Simulation summary

hybrid DFT (HSE06) predicts that W on Hf's site next to Y on Hf's site in monoclinic HfO2 [P21/c] (charge -1, spin 1, about C1 symmetry, nucleus: Hf with 7 O at 2.00 to 2.29 Å, 3.4 Å from the atom with the most spin) has a net spin on the atom (in its Voronoi cell) of 0.011 electrons and a net d spin on the atom (in its PAW sphere) of 0.010 electrons.